DFT results

Zr2N (P42/mnm), +3.6% uniaxial strain along [001], other dimensions held by PET-OMAD-S (machine-learned potential) → total energy per atom referenced to zero strain 19.44 meV/atom, applied uniaxial stress (σ > 0 for tension) 10.61 GPa
monoclinic wolframite ScNbO4 by DFT (r2SCAN) → bulk modulus 181 GPa
CdHgSe2 (P3m1) by DFT-PBE → D_calc 6.439 g/cc, mean NN distance 2.698 Å, cell parameter a 4.413 Å, c-axis lattice parameter 7.202 Å, mean bond length between the Se site and its 4 nearest neighbours 2.702 Å
Cr2HfCN2 (I4/mmm), +6.75% shear strain between [110] and [001] by MACE-MPA-0 (machine-learned potential) (remark: not the ground state) → total energy per atom referenced to zero strain 6.692 meV/atom, shear stress τ 4.223 GPa
β-LiAl (Fd-3m), +1.5% biaxial strain in the (001) plane by DFT-PBE → mean density of states in a window of roughly ±0.2 eV centred on E_F 0.179 states/eV per atom, mean carrier speed at the Fermi energy 5.690 10⁵ m/s, total energy per atom referenced to zero strain 1.410 meV/atom, half-trace of the in-plane stress tensor (compression negative) 0.962 GPa
InGa6P2Sb5 (R3m) by SevenNet-l3i5 (machine-learned potential) → formation energy from the elements -0.14 eV/atom
Fe2Mn3Ni3 (P-4m2), on the lattice of Fe2Pt3Ni3 by vdW-DF-cx → mean density of states in a window of roughly ±0.2 eV centred on E_F 1.254 states/eV per atom, spin polarisation near the Fermi level -17.83 %, highest spin moment of any atom 3.235 μB
ZrTi2Pb2Sn2 (Fmmm) by DFT (LDA) (remark: doubtful: it relaxed to a cell whose proportions differ from the given one's by over 8%) → formation energy from the elements -0.08 eV/atom